DFT results

| crystal | space group | method | result |
|---|---|---|---|
| Zr₁₂AgAl₃ | #123 | DFT-r2SCAN | average volume per atom 21.0 Å³ per atom |
| C₁₃H₂₀N₂O₅ | #15 | r2SCAN+rVV10 shifted to the HSE06 gap | threshold energy for direct absorption of 1 per micrometer 4.65 eV; computed energy difference ΔE (absorption onset minus band gap) 0.25 eV; threshold energy for direct absorption of 10 per micrometer 5.41 eV; coefficient of direct absorption for 589 nm light 0.00 per μm; theoretical maximum power conversion efficiency of a 0.5 μm thick solar cell from direct absorption 0.0 % |
| K₃ScSb₂ | #72 | r2SCAN+rVV10 | electron effective mass for density of states calculations 3.6 m_e; N_C (300 K) 1.7e+20 cm⁻³; energy separation to the next conduction band 0.00 eV; hole effective mass m_p* 1.2 m_e; m_dh* 2.9 m_e; effective density of states for holes at T = 300 K 1.3e+20 cm⁻³ |
| HgTiO3 | R-3c | DFT-r2SCAN | bulk modulus K 205 GPa |